crystal  system  theory  remark  result
hydroxylated α-cristobalite SiO2(101) (single silanols, 4.9 OH/nm²)  gain peak (mostly the O-H stretch of hydrogen-bonded OH bonded to Si; the higher in wavenumber of 2 such) in the infrared difference spectrum (after less before, reacting groups only, field normal to the surface, 20 cm-1 line width) of the step O-H* + HfCp(NMe2)3 → O-Hf(C5H5)(NMe2)2* + HNMe2, 1.6 nm² cell  r2SCAN+rVV10  such values missed their lab check in r2SCAN+rVV10; the product may have lower forms  harmonic wavenumber 3538 cm-1
monoclinic HfO2  Sc_Hf–F_O, in its lowest form at each charge  r2SCAN meta-GGA  one charge would lose its carrier to a band; not checked against measurements  transition level above valence band (0/-1) 4.81 eV; pressure coefficient of the transition level's height above the valence band (0/-1) 18 meV/GPa; pressure coefficient of the transition level's depth below the conduction band (0/-1) -13 meV/GPa